First-principles data

L12 Fe3Ge, biaxially strained by +2% in the (001) plane
functional: r2SCAN
mass density: 8.009 g cm⁻³
average nearest-neighbour interatomic distance: 2.582 angstrom
minimum first-shell coordination distance d_min of Ge: 2.582 angstrom
maximum first-shell bond length around germanium: 2.643 angstrom
strain perpendicular to the (001) plane: -2.785 %

orthorhombic Ti4AlGa [Cmmm, No. 65]
functional: r2SCAN
mass density: 4.859 g cm⁻³
average nearest-neighbour interatomic distance: 2.765 angstrom
a-axis length: 4.504 angstrom
cell parameter along the b axis: 9.703 angstrom
c-axis length: 4.506 angstrom
mean distance between the titanium site and the 9 closest atoms: 2.822 angstrom

Ir4Pt6Ni2CuAu3 [P1]
functional: PBEsol
mass density: 19.52 g cm⁻³
average nearest-neighbour interatomic distance: 2.633 angstrom
a-axis length: 4.705 angstrom
cell parameter along the b axis: 5.464 angstrom
c-axis length: 9.897 angstrom
mean distance between the iridium site and the 12 closest atoms: 2.690 angstrom

Heusler FeCo2Ge [Fm-3m, No. 225], biaxially strained by -2% in the (110) plane
functional: r2SCAN
mass density: 9.058 g cm⁻³
average nearest-neighbour interatomic distance: 2.419 angstrom
minimum first-shell coordination distance d_min of Fe: 2.420 angstrom
maximum first-shell bond length around iron: 2.476 angstrom
strain perpendicular to the (110) plane: 1.443 %